First-principles data

Formula; Space group; System; Method; Surface energy [J/m^2]
Fe₄B₃ (iron boride); C2/c; (001) facet, d_slab = 11.1 Å; SevenNet-l3i5 (machine-learned potential); 3.00